r2SCAN meta-GGA predicts that monoclinic (P21/c) HfO2 with Al on 12.5% and Ti on 6.25% of cation sites and compensating vacancies on 3.12% of O sites (stress-free, one quasi-random Hf26Al4Ti2O62 cell) (remark: not checked against measurements) has a smallest pseudocubic lattice constant of 5.069 Å, a pseudocubic lattice parameter bpc, with apc ≤ bpc ≤ cpc of 5.092 Å and a length of the longest pseudocubic cell edge of 5.267 Å. DFT (PBEsol) predicts that the band of the O-H stretch of hydrogen-bonded OH bonded to Si (one mode per cell) at the reacting site before the step Hf-O-H* + SiH3(NiPr2) → Hf-O-SiH3* + HNiPr2 (earlier: HfCl4 binds at O-H and loses Cl as HCl, then H2O replaces the grafted group's Cl with OH, releasing HCl (three times)) on hydroxylated α-cristobalite SiO2(101) (single silanols, 4.9 OH/nm²) (1.6 nm² cell) (remark: not checked against measurements; rough, from few k-points) has a total in-plane IR intensity per cell (both components added) of 1700 km/mol. transition-state theory on rev-vdW-DF2//r²SCAN+rVV10 gives the etch step (*N)3Si(NH2) + HF(g) + HF(g) → (*N)2SiF(NH2) + *NH + HF(g) (HF breaking the Si-N back bond, with a second HF as the proton's relay) on β-Si3N4(10-10) slab capped with 4.5 NH2/nm² and 4.5 NH/nm² (1.32 nm² cell) (remark: r2SCAN+rVV10 missed its lab check on barriers; a higher saddle may lie on the way; a lower adsorbed state, with the proton already passed, may exist; a lower path may exist; a proton is already shared or passed in the adsorbed state; the saddle covers only a later part of the step) a log10 of the forward rate constant (s⁻¹) at 25 °C, starting from the adsorbed reactant of -20.3, a log10 of the forward rate constant (s⁻¹) at 250 °C, starting from the adsorbed reactant of -5.9 and a log10 of the forward rate constant (s⁻¹) at 600 °C, starting from the adsorbed reactant of 1.8. BEEF-vdW on rescaled rev-vdW-DF2 geometries predicts that one Ru atom filling a single Ni vacancy 1.6 Å beneath the Ni/Si-terminated (010) facet of NiSi (axes b < a < c) (remark: the same calculation in rev-vdW-DF2 missed its lab check on pure metals) has a reaction energy for substituting Ru for Ni, consuming solid Ru and forming ferromagnetic solid Ni of 0.00 eV and a seg. energy (ref. like site at depth 5.0 Å, negative favors this site) of -0.03 eV. harmonic transition-state theory on optB88-vdW//rev-vdW-DF2 gives dissociation of adsorbed SiHF into SiF* and H* on Si-terminated CoSi2(111) (remark: the same calculation in rev-vdW-DF2 missed its lab check on barriers) a decadic logarithm of the forward rate coefficient in s⁻¹ at 200 °C of 3.0, a decadic logarithm of the forward rate coefficient in s⁻¹ at 300 °C of 4.8, a decadic logarithm of the forward rate coefficient in s⁻¹ at 400 °C of 6.0 and a log10 of the reverse reaction rate per site in s⁻¹ at unit coverages and 300 °C of 5.6. r2SCAN meta-GGA gives an In atom (bonded to 5 O; to 6 O without the defect; 2.39 Å from the defect) at an O vacancy (charge 0; the missing O was bonded to 2 In and 2 Zn; nearest metals Zn at 1.6 Å, In at 1.7 Å, In at 2.4 Å, Zn at 2.4 Å and Zn at 3.7 Å) in amorphous mixed oxide of indium, gallium and zinc in the atomic proportions 2:1:3 (remark: such values missed their lab check, which had only other elements; a learned potential made the glass) a ¹¹⁵In quadrupolar coupling constant C_Q of -139 MHz and an electric-field-gradient (EFG) asymmetry η of 0.35. r²SCAN+rVV10 predicts that the reaction SiH2Cl2(g) → SiHCl2* + H* (dissociative adsorption; SiHCl2 goes to the P atom and H to the Si atom) at the two atoms of one dimer (bare Si and bare P) on clean (001) surface of silicon with 2×1 periodicity (2.36 nm² cell) has a TS distance between the Si and P atoms that become bonded of 2.71 Å, a TS distance between the H and Si atoms that become bonded of 1.63 Å, a TS bond length of the Si–H bond that is cleaved of 1.67 Å and a lower bound on the size of the imaginary frequency along the reaction coordinate at the TS of 97 cm-1. DD-PBE0 + transition-state theory with r²SCAN prefactors gives H_i in a-In-Ga-Zn-O (In:Ga:Zn = 2:3:1) (174-atom sample no. 3) (remark: a learned potential made the glass; the activation energy is too high, to judge by measurements) a log₁₀(D / cm² s⁻¹) at 100 °C for EF = E_CBM, including trapping at q = -1 of -18.2, a log₁₀(D / cm² s⁻¹) at 200 °C for EF = E_CBM, including trapping at q = -1 of -14.5, a log₁₀(D / cm² s⁻¹) at 300 °C for EF = E_CBM, including trapping at q = -1 of -12.1 and a log₁₀(D / cm² s⁻¹) at 400 °C for EF = E_CBM, including trapping at q = -1 of -10.5. TASK predicts that H_i point defect near the interface of a-ZrO2 on a-Al2O3 (3.3 Å into the amorphous ZrO2 from interface 1, bonded to 1 O at charge +1, bonded to 2 Zr at charge -1) (remark: one site in one model; a metastable level in HSE06; the same calculation in HSE06 missed its lab check) has a 0/-1 CTL referenced to the VBM of amorphous ZrO2 of 1.19 eV. transition-state theory on rev-vdW-DF2//r²SCAN+rVV10 (no better than guessing on published processes) predicts that the initial uptake of RuO4 after the inhibitor aniline (100 Pa; a layer with a one-molecule gap in each cell wherever it stays) on clean ruthenium (0001) versus OH-terminated amorphous SiO2 (4.1 OH/nm²) (precursor at 10 Pa) (remark: this method missed its lab check on sticking probabilities; first steps on ideal surfaces, not a film's selectivity; one patch of a glass that a learned potential made; the limits are for a further step that takes 1 s or no time; the slab has a lower form; this approach missed its lab check on selectivity; uptake on Ru(0001) may be too high) has a lower estimate of log10 of the relative uptake rate, Ru(0001) vs. SiO2, at T = 150 °C of 12.2, a lower estimate of log10 of the relative uptake rate, Ru(0001) vs. SiO2, at T = 250 °C of 10.7, a lower estimate of log10 of the relative uptake rate, Ru(0001) vs. SiO2, at T = 350 °C of 9.6, a log10(uptake rate on Ru(0001) / uptake rate on SiO2) at 150 °C, upper limit of 24.7, a log10(uptake rate on Ru(0001) / uptake rate on SiO2) at 250 °C, upper limit of 23.1 and a log10(uptake rate on Ru(0001) / uptake rate on SiO2) at 350 °C, upper limit of 21.9. PBE0-D3(BJ) predicts that the gas-phase reaction Ti(NMe2)3(OtBu) → Ti(NMe2)3 + OtBu (remark: not checked against measurements) has a ΔH_diss(298 K) of the bond of 430.6 kJ mol⁻¹ and an entropy change of the reaction at 298 K and 1 bar of 176 J/(mol K). ωB97M-V/SMD//B3LYP-D4 gives the aqueous cleavage of the Ge-Ge bond of Ge(GeH3)(OH)2-GeH3 (a cluster model of germanium) by NH2O⁻ (3 further explicit waters, etchant at 1 mol/L, associative path) (remark: this method missed its lab check; no saddle was found, so a constrained structure stands in for it) a ΔE_elec of TS1 (Ge-O formation) vs. separated reactants of -41.4 kJ mol⁻¹.